Calculated properties

| Compound | Space group | System | Theory | Remark | Result | expt. |
|---|---|---|---|---|---|---|
| ordered Cd0.5Hg0.5Te | P3m1, No. 156 | under uniaxial strain of +1% in the [11-20] direction | PBE | - | lowest optical phonon frequency at Γ (imaginary shown as negative) 20.62 1/cm | - |
| C15 NbCo2 | Fd-3m, No. 227 | - | MACE-MPA-0 (machine-learned potential) | - | formation energy per atom -0.2 eV per atom | formation enthalpy = -13.7 kcal/mol (298 K) |
| RuCo | Pm, No. 6 | - | AM05 | doubtful: it includes the strain energy of another functional's geometry | formation energy per atom 0.2 eV per atom | - |
| RuNi2Cu | Cmmm, No. 65 | - | PBEsol | - | density of states N(E) averaged over approximately E_F ± 0.2 eV 1.372 states/eV per atom; Fermi velocity averaged over the Fermi surface 2.422 10⁵ m/s | - |
| Mn3Sn | P6_3/mmc, No. 194 | - | PBEsol | - | magnetization M 1.2 μ_B/atom | - |
| hcp Cu | P63/mmc | - | GFN1-xTB (tight binding) | - | elastic stiffness c44 16.24 GPa; isotropic Poisson ratio (VRH) 0.380; polycrystalline P-wave velocity 3.621 km s⁻¹; v_t (polycrystal) 1.592 km s⁻¹; Debye temperature from elastic wave velocities 222.0 K | Cu (Fm-3m): Poisson's ratio = 0.343 (annealed), longitudinal speed of sound = 4759 m/s (293 K); Cu (fcc, Fm-3m): transverse speed of sound = 2325 m/s, or 2.325 km/s; Cu (phase not stated): Debye temperature = 329.6 K (14.51 K, calorimetric) |
| BaCaTi2O6 | R3m, No. 160 | - | PBEsol | - | m_e* 0.95 m0 | - |
| Ge4SiC3 | P3m1, No. 156 | - | PBEsol | - | V/N 15 Å³/atom | - |
| Bi3SbSe3Te3 | Cm | - | PBE0 | - | calculated band gap E_g 0.9 eV | - |
| InBSb2 | R3m, No. 160 | pressurized to 3 GPa | PET-OMAD-S (machine-learned potential) | - | V/N 24 Å³/atom | - |
| Sc2InN3 | C2/m | -0.75% uniaxial strain along [001] | PBEsol | - | longest In–neighbour distance in the first coordination sphere 2.309 Å; mean transverse normal strain 0.172 % | - |
| In3Au3GaSb | R3m | - | PBE | - | density of states N(E) averaged over approximately E_F ± 0.2 eV 0.425 states/eV per atom | - |
| Ga3RuC4 | Immm | - | MACE-MPA-0 (machine-learned potential) | - | lowest optical phonon frequency at Γ (imaginary shown as negative) -73.18 1/cm | - |
| HfSi3O8 | Fmm2, No. 42 | - | PBE | doubtful: it includes the strain energy of another functional's geometry | formation energy per atom -2.9 eV per atom | - |
| Ga5AlPAs5 | Pm, No. 6 | - | GFN1-xTB (tight binding) | without LO-TO splitting | highest-frequency Γ mode without LO–TO splitting 364 1/cm | - |
| ordered W0.5Mo0.5Se2 | - | nanosheet, +2.4% in-plane uniaxial strain perpendicular to the shortest lattice vector | LAK | - | ionisation energy 5.4 eV | - |
| InGa2Al3N6 | P31m, No. 157 | - | LAK | - | V/N 12 Å³/atom | - |
| NbPI | P-6m2, No. 187 | at the lattice parameters of NbPBr | PBE+D3(BJ) | without LO-TO splitting | highest-frequency Γ mode without LO–TO splitting 339 1/cm | - |
| Cs2O6IBr | Cm, No. 8 | - | revPBE+D3(BJ) | - | Debye temperature from elastic wave velocities 196.1 K | - |
| Pb4SSeTe2 | - | sheet | r2SCAN | doubtful | ionisation energy 4.6 eV | - |
| cadmium(II) telluride (CdTe) | - | under uniaxial strain of +0.5% in the [111] direction | WC | - | E_strained − E_unstrained 0.127 meV atom⁻¹; σ (uniaxial, tension positive) 0.264 GPa | - |
| Li2TaNbO6 | R-3 | -1.2% biaxial strain in the (0001) plane | PBEsol | - | E_strained − E_unstrained 2.745 meV atom⁻¹; average of the two in-plane principal stresses (tension taken as positive) -3.050 GPa | - |
| Sn2GeSeTe2 | P-3m1, No. 164 | ε_biax = -1.6% in the (0001) plane | BLYP | - | V/N 31 Å³/atom | - |
| Zr3GeO8 | I-42m, No. 121 | ε_biax = -1.6% in the (001) plane | PBE | - | lattice parameter a 4.961 Å; length of lattice vector c 10.70 Å; calculated density 5.981 g/cm3; nearest-neighbor distance averaged over all atoms 1.945 Å; d_min(Zr–first shell) 2.034 Å; longest Zr–neighbour distance in the first coordination sphere 2.206 Å | unstrained Zr3GeO8 (I-42m): a = 5.005, c = 10.55 Å (neutron diffraction) |